{"compound": "Ba3WO5Cl2", "space_group": "No. 63", "method": "r²SCAN", "mean atoms-in-molecules (AIM) charge on Ba [e]": 1.62, "mean atoms-in-molecules (AIM) charge on W [e]": 2.99, "mean atoms-in-molecules (AIM) charge on O [e]": -1.24, "mean atoms-in-molecules (AIM) charge on Cl [e]": -0.83}
{"compound": "Ba4InTe5", "space_group": "No. 79", "method": "r²SCAN+rVV10", "mean atoms-in-molecules (AIM) charge on Ba [e]": 1.41, "mean atoms-in-molecules (AIM) charge on In [e]": 0.70, "mean atoms-in-molecules (AIM) charge on Te [e]": -1.26}
{"compound": "SbTe2", "space_group": "No. 64", "method": "r²SCAN+rVV10", "bare conduction-electron plasma energy E_p [eV]": 5.10, "lowest unscreened intraband plasma energy over electric-field directions [eV]": 2.72, "lowest plasmon energy ħω_pl [eV]": 16.72, "plasmonic quality factor −ε_1/ε_2 at 633 nm": 0.29, "solar energy absorption of an opaque layer [%]": 40, "light transmittance τ_v of a 10 nm layer [%]": 19}
{"compound": "SrS2", "space_group": "I4/mcm", "method": "r²SCAN shifted to the HSE06 gap", "calculated excess of the optical onset over the energy gap [eV]": 0.79, "threshold energy for direct absorption of 10 per micrometer [eV]": 3.76, "linear absorption coefficient (direct transitions, 589 nm) [per μm]": 0.00, "ideal solar cell efficiency for a 0.5 μm thick absorber with direct absorption only [%]": 2.3}
{"compound": "LaIrAl", "space_group": "No. 62", "method": "r²SCAN", "average interband ε₂ between 800 and 2500 nm": 24}
{"compound": "LaNi4Cu8", "space_group": "No. 139", "method": "r²SCAN", "n(La 5d) per atom summed over filled states": 2.5, "centre of gravity of the occupied La 5d states with respect to the Fermi energy [eV]": -3.22, "n(La 4f) per atom summed over filled states": 0.2, "centre of gravity of the occupied La 4f states with respect to the Fermi energy [eV]": -2.24, "n(Ni 3d) per atom summed over filled states": 8.9, "centre of gravity of the occupied Ni 3d states with respect to the Fermi energy [eV]": -1.67}
{"compound": "NiCu4", "space_group": "No. 166", "method": "r²SCAN", "E_form [eV per atom]": 0.01}
{"compound": "Hf2V4Ga3C3", "space_group": "No. 15", "method": "r²SCAN", "product of resistivity and electron mean free path along the least favourable axis [×10⁻¹⁶ Ω m²]": 44.5}
{"compound": "Cs2CuPS4", "space_group": "No. 70", "method": "r²SCAN+rVV10", "n(Cs 5p) per atom summed over filled states": 6.0, "VBM-referenced center of mass of the occupied Cs 5p partial DOS [eV]": -8.90, "n(Cu 3d) per atom summed over filled states": 9.8, "VBM-referenced center of mass of the occupied Cu 3d partial DOS [eV]": -1.42, "n(P 3p) per atom summed over filled states": 2.8, "n(S 3p) per atom summed over filled states": 4.8}
{"compound": "Gd3Si2S8Br", "space_group": "No. 15", "method": "r²SCAN shifted to the HSE06 gap", "RI at 589 nm (vibration direction 4° from a)": 2.43, "refractive index n along [010] at λ = 589 nm": 2.46, "n(589 nm) nearly ⊥ ab": 2.49}
{"compound": "W3Mo", "space_group": "No. 166", "method": "r²SCAN", "mean Bader atomic volume of tungsten [Å^3]": 16.2, "mean Bader atomic volume of molybdenum [Å^3]": 14.8}
{"compound": "Be2I3Cl", "space_group": "No. 8", "method": "r²SCAN+rVV10", "electron mass 19° off the [10−1] direction [m_e]": 0.71, "conduction-band effective mass along b [m_e]": 0.86, "electron mass 24° off the [101] direction [m_e]": 1.3}